Calculated properties

HSE06 on r2SCAN geometries gives an O atom (bonded to 4 In; 2.64 Å from the defect) at an O vacancy (charge 0; the missing O was bonded to 3 In; nearest metals In at 1.9 Å, In at 2.1 Å, In at 2.4 Å, Ga at 3.3 Å and Ga at 3.6 Å) in amorphous InGaZnO₄ with a low mass density of 4.75 g cm⁻³ (remark: such values missed their lab check; a learned potential made the glass) a nuclear quadrupole coupling constant C_Q of ¹⁷O of -3.74 MHz.